DFT results

Q: What does DFT (r2SCAN) give for LiNpCu2P2 in P-3m1?
A: The interband contribution to ε2 at 0.5 eV is 10, the interband contribution to ε2 at 0.75 eV is 11, the interband contribution to ε2 at 1 eV is 12, the interband contribution to ε2 at 1.25 eV is 13, the interband contribution to ε2 at 1.5 eV is 15 and the interband contribution to ε2 at 2 eV is 15.

Task: estimate the r²SCAN+rVV10 result for AuNb2Se4 in P3m1.
Answer: interband contribution to ε2 at 0.5 eV 0.13, interband contribution to ε2 at 0.75 eV 1.2, interband contribution to ε2 at 1 eV 2.7, interband contribution to ε2 at 1.25 eV 7.2, interband contribution to ε2 at 1.5 eV 5.4 and interband contribution to ε2 at 2 eV 6.6

Task: estimate the DFT (r2SCAN) result for CaPd2P2 in P4/nmm.
Answer: interband contribution to ε2 at 3 eV 5.1 and interband contribution to ε2 at 5 eV 6.1

Task: estimate the DFT (r2SCAN) result for W₄SiB in P4/mcc, #124.
Answer: interband contribution to ε2 at 0.5 eV 106, interband contribution to ε2 at 0.75 eV 47, interband contribution to ε2 at 1 eV 28, interband contribution to ε2 at 1.25 eV 23, interband contribution to ε2 at 1.5 eV 23 and interband contribution to ε2 at 2 eV 23

Task: estimate the DFT (r2SCAN) result for Pd₃Pt in Cmmm, #65.
Answer: interband contribution to ε2 at 3 eV 10 and interband contribution to ε2 at 5 eV 4.4

Q: What does DFT (r2SCAN) give for TiTa₅Mo₆ in Immm, #71?
A: The interband contribution to ε2 at 0.5 eV is 58, the interband contribution to ε2 at 0.75 eV is 35, the interband contribution to ε2 at 1 eV is 31, the interband contribution to ε2 at 1.25 eV is 29, the interband contribution to ε2 at 1.5 eV is 16 and the interband contribution to ε2 at 2 eV is 15.

Q: What does DFT (r2SCAN) give for CaGa₂Ge in Pnma, #62?
A: The interband contribution to ε2 at 0.5 eV is 49, the interband contribution to ε2 at 0.75 eV is 40, the interband contribution to ε2 at 1 eV is 31, the interband contribution to ε2 at 1.25 eV is 26, the interband contribution to ε2 at 1.5 eV is 30 and the interband contribution to ε2 at 2 eV is 31.

Task: estimate the DFT (r2SCAN) result for V3C in Pmmn.
Answer: interband contribution to ε2 at 0.5 eV 53, interband contribution to ε2 at 0.75 eV 50, interband contribution to ε2 at 1 eV 46, interband contribution to ε2 at 1.25 eV 36, interband contribution to ε2 at 1.5 eV 33 and interband contribution to ε2 at 2 eV 29

Task: estimate the DFT (r2SCAN) result for LaAuAsF in P4/nmm, #129.
Answer: interband contribution to ε2 at 0.5 eV 5.0, interband contribution to ε2 at 0.75 eV 3.8, interband contribution to ε2 at 1 eV 3.0, interband contribution to ε2 at 1.25 eV 2.5, interband contribution to ε2 at 1.5 eV 2.1 and interband contribution to ε2 at 2 eV 12

Task: estimate the DFT (r2SCAN) result for ThPt₂ in I4/mmm, #139.
Answer: interband contribution to ε2 at 0.5 eV 5.3, interband contribution to ε2 at 0.75 eV 2.4, interband contribution to ε2 at 1 eV 1.3, interband contribution to ε2 at 1.25 eV 6.8, interband contribution to ε2 at 1.5 eV 18 and interband contribution to ε2 at 2 eV 24

Task: estimate the DFT (r2SCAN) result for Zr₄Nb₃ in P2₁/m, #11.
Answer: interband contribution to ε2 at 0.5 eV 165, interband contribution to ε2 at 0.75 eV 82, interband contribution to ε2 at 1 eV 48, interband contribution to ε2 at 1.25 eV 32, interband contribution to ε2 at 1.5 eV 22 and interband contribution to ε2 at 2 eV 14

Task: estimate the DFT (r2SCAN) result for Sc5Pt6Al in Immm.
Answer: interband contribution to ε2 at 3 eV 4.5 and interband contribution to ε2 at 5 eV 16